r2SCAN+U predicts that Cl3 N1 Pu2 in Iba2 has an EFG tensor eigenvalue Vzz for N of 1.27 ×10²¹ V/m², a N-site field-gradient asymmetry parameter of 0.36, an abs(CQ) for N of 0.629 MHz and a highest N NQR frequency of 0.529 MHz.
r2SCAN+U+rVV10 predicts that Cs2MgMnBr6 in R-3m has an EFG tensor eigenvalue Vzz for Mg of -0.037 ×10²¹ V/m², a Mg-site field-gradient asymmetry parameter of 0.07, an abs(CQ) for Mg of 0.176 MHz and a highest Mg NQR frequency of 0.053 MHz.
r2SCAN gives Y12In3Al in P4/mmm an EFG tensor eigenvalue Vzz for Al of -0.25 ×10²¹ V/m², an Al-site field-gradient asymmetry parameter of 0.00, an abs(CQ) for Al of 0.877 MHz and a highest Al NQR frequency of 0.263 MHz.
r2SCAN+rVV10 predicts that C7H5FO3 in P21/c has an EFG tensor eigenvalue Vzz for F of 27.6 ×10²¹ V/m² and a F-site field-gradient asymmetry parameter of 0.24.
r2SCAN gives MnFe6Ge6 in Immm an EFG tensor eigenvalue Vzz for Mn of -0.35 ×10²¹ V/m², a Mn-site field-gradient asymmetry parameter of 0.95, an abs(CQ) for Mn of 2.79 MHz and a highest Mn NQR frequency of 0.743 MHz.
r2SCAN predicts that La3Rh2Au4 in C2/m has an EFG tensor eigenvalue Vzz for Rh of 14.0 ×10²¹ V/m² and a Rh-site field-gradient asymmetry parameter of 0.18.
r2SCAN+rVV10 predicts that SrAg2MgCl6 in R3 has an EFG tensor eigenvalue Vzz for Sr of 0.72 ×10²¹ V/m², a Sr-site field-gradient asymmetry parameter of 0.00, an abs(CQ) for Sr of 5.31 MHz, a highest Sr NQR frequency of 0.885 MHz, an EFG tensor eigenvalue Vzz for Mg of -0.009 ×10²¹ V/m² and a Mg-site field-gradient asymmetry parameter of 0.00.
r2SCAN gives Li2Tl(CO3)(PO4) in P21/m an EFG tensor eigenvalue Vzz for Li of 0.152 ×10²¹ V/m², a Li-site field-gradient asymmetry parameter of 0.53, an abs(CQ) for Li of 0.147 MHz, a highest Li NQR frequency of 0.077 MHz, an EFG tensor eigenvalue Vzz for Tl of 15.7 ×10²¹ V/m² and a Tl-site field-gradient asymmetry parameter of 0.55.
r2SCAN+U predicts that Ba2 O6 Pa1 W1 in Fm-3m has an EFG tensor eigenvalue Vzz for Ba of 0.00 ×10²¹ V/m², an EFG tensor eigenvalue Vzz for W of 0.21 ×10²¹ V/m², a W-site field-gradient asymmetry parameter of 0.00, an EFG tensor eigenvalue Vzz for O of 1.18 ×10²¹ V/m², an O-site field-gradient asymmetry parameter of 0.11 and an abs(CQ) for O of 0.731 MHz.
r2SCAN+U predicts that Y3Al3Cr2O12 in Ia-3d has an EFG tensor eigenvalue Vzz for Y of -6.53 ×10²¹ V/m², an Y-site field-gradient asymmetry parameter of 0.37, an EFG tensor eigenvalue Vzz for Al of -1.55 ×10²¹ V/m², an Al-site field-gradient asymmetry parameter of 0.00, an abs(CQ) for Al of 5.48 MHz and a highest Al NQR frequency of 1.64 MHz.
r2SCAN gives TaW2Fe9 in R-3m an EFG tensor eigenvalue Vzz for Ta of 23.3 ×10²¹ V/m², a Ta-site field-gradient asymmetry parameter of 0.00, an abs(CQ) for Ta of 1788 MHz, a highest Ta NQR frequency of 383 MHz, an EFG tensor eigenvalue Vzz for W of 12.1 ×10²¹ V/m² and a W-site field-gradient asymmetry parameter of 0.00.
r2SCAN predicts that Al4 Cu3 Ga1 Sr2 in P-4m2 has an EFG tensor eigenvalue Vzz for Sr of 2.47 ×10²¹ V/m², a Sr-site field-gradient asymmetry parameter of 0.63, an abs(CQ) for Sr of 18.2 MHz, a highest Sr NQR frequency of 2.94 MHz, an EFG tensor eigenvalue Vzz for Ga of -4.46 ×10²¹ V/m² and a Ga-site field-gradient asymmetry parameter of 0.00.